Simulation summary

Crystal, Symmetry, System, Theory, Remark, Result
gaseous WEtCl5, -, name: pentachloro(ethyl)tungsten, ωB97X-D3(BJ), -, central atom–ligand distance d(W–C) 2.127 angstrom; minimum center–ligand bond length r(W–Cl) 2.270 angstrom; maximum centre-to-ligand W–Cl distance 2.344 angstrom; smallest carbon–tungsten–chlorine angle 77 deg; largest carbon–tungsten–chlorine bond angle 156 deg; smallest Cl–W–Cl bond angle 80 deg
β-Si3N4, -, "nitrogen vacancy, charge 0, spin 1/2, on the N site with 3 Si at a mean 1.73 Å, about Cs symmetry, nucleus: N with 3 Si at 1.73 Å, 1.73 Å from the atom with the most spin", r²SCAN on HSE06 geometries, -, e²Qq/h (¹⁴N) -2.11 MHz; spin-up minus spin-down electron count in the atom's Voronoi cell 0.072 electrons
the reaction Cu(acac)2* → Cu(CH3C(O)CHC(CH2)O)(acac)* + H* on Al-terminated θ-CuAl2(001), -, acac: acetylacetonate, optB88-vdW//rev-vdW-DF2, the same calculation in rev-vdW-DF2 missed its lab check; a bond is so stretched that an adsorbate may be little more than its pieces; it probably has a faster way to split, reaction barrier measured from the adsorbed reactant 0.92 eV
SiO2 on Si(001) (model 3), -, O atom (bonded to 2 Si at 1.62 to 1.65 Å with an angle of 149°; 1.6 Å from the defect's centre; 0.3 Å into the Si from the interface) at a regular Si-Si bond with added 2 F (charge 0; 0.6 Å into the Si from the interface) in a stack, HSE06 ΔSCF, atoms' shifts narrowly missed their lab check; one small model of the interface; atoms move off their sites, XPS binding-energy shift of O 1s from the same atom's defect-free value 0.52 eV
gaseous SiF(OMe)3, -, name: fluorotrimethoxysilane, ωB97M-V//ωB97X-D3(BJ), -, O 2p character of the vertically ionized orbital 72 %; H 1s character of the vertically ionized orbital 15 %; C 2p character of the vertically ionized orbital 9 %; root-mean-square (RMS) radius of the orbital from which the electron is removed in vertical ionization 2.1 angstrom
wurtzite-phase ZnO(0001) ALD starting surface with 5.6 bridging hydroxyls (OH) per nm², -, "reaction O-H* + O-ZnEt* → (O)2Zn* + C2H6 (later ligand exchange; following O-H* + ZnEt2 → O-ZnEt* + C2H6; the grafted Zn is bonded to one O and one OH of the surface), 1.08 nm² surface cell", transition-state theory on r²SCAN+rVV10, this method missed its lab check on barriers; may be largely strain; the polar slab has an unscreened field, common logarithm of the reaction rate constant over the barrier (s⁻¹) at T = 100 °C -6.2; common logarithm of the reaction rate constant over the barrier (s⁻¹) at T = 200 °C -2.4; common logarithm of the reaction rate constant over the barrier (s⁻¹) at T = 300 °C 0.1; common logarithm of the reaction rate constant over the barrier (s⁻¹) at T = 400 °C 1.9
SiO2, P3121, "α-quartz structure, in shear on (01-11) along [2-1-10], other stresses relaxed", r²SCAN, "the indices depend on the axes' setting, which may be turned 180° about c from the usual one", Si-O bond length (most elongated bond of this type) under a shear strain of 0% 1.613 angstrom; Si-O bond length (most elongated bond of this type) under a shear strain of 1.4% 1.613 angstrom; Si-O bond length (most elongated bond of this type) under a shear strain of 3.5% 1.613 angstrom; Si-O bond length (most elongated bond of this type) under a shear strain of 7% 1.615 angstrom; Si-O bond length (most elongated bond of this type) under a shear strain of 10.5% 1.618 angstrom; Si-O bond length (most elongated bond of this type) under a shear strain of 14% 1.624 angstrom
gas-phase dissociative ionization e⁻ + iBu → Me2C=CH2 + H⁺ + 2 e⁻, -, parent molecule: isobutyl radical, CCSD(T)//ωB97X-D3(BJ), not checked against measurements, 0 K thermochemical limit for the reaction 14.86 eV
gaseous BCl2Br⁻, -, "doublet, anion of: bromodichloroborane", ωB97X-D3(BJ), -, Hirshfeld atomic charge of B -0.15 e; Hirshfeld charge on each Cl atom -0.27 e; Hirshfeld atomic charge of Br -0.30 e; Hirshfeld spin on B 0.67; integrated spin density on each Cl atom (Hirshfeld partitioning) 0.11; Hirshfeld spin on Br 0.12
amorphous phase of InGaZnO4 (270 K/ps quench), -, "O atom (bonded to 1 In, 1 Ga and 2 Zn; 3.98 Å from the defect) at interstitial H (charge +1; as a hydroxyl; nearest metals Zn at 2.4 Å, Zn at 2.6 Å, In at 2.7 Å, Ga at 3.0 Å and In at 3.0 Å)", LAK on r²SCAN geometries, such values missed their lab check; a learned potential made the glass; includes a lasting rearrangement of the glass, ¹⁷O QCC (C_Q) 3.71 MHz
AlN, -, "germanium dopant on an aluminum site, charge 0, spin 1/2, about Cs symmetry, nucleus: N with 3 Al at 1.86 to 1.89 Å and 1 Ge at 2.00 Å, 2.0 Å from the atom with the most spin", DD-PBE0 on HSE06 geometries, this charge is never the stable one, ¹⁴N isotropic hyperfine coupling constant 74.1 MHz; axial part b of the ¹⁴N hyperfine interaction (A∥ = a_iso + 2b) 5.56 MHz; e²Qq/h (¹⁴N) 1.44 MHz; spin-up minus spin-down electron count in the atom's Voronoi cell 0.132 electrons
"dangling bond on an N atom bonded to two Si, near Si3N4/polar-GaN interfaces", -, "1.8 Å into the amorphous Si3N4 from interface 2, the N face, (000-1), of GaN against Si3N4, total charge +1, reaction: among the atoms of N-H + H on an anion, a step that breaks N-H, N-Si and N-H and forms N-H, N-Si and N-H", HSE, "one path at one site in one model; a more direct path may be much lower; more than one step, with one saddle converged; not checked against measurements", relative TS energy (reference: neutral dangling bond alone + H2 gas + hole at Ev of GaN) -3.09 eV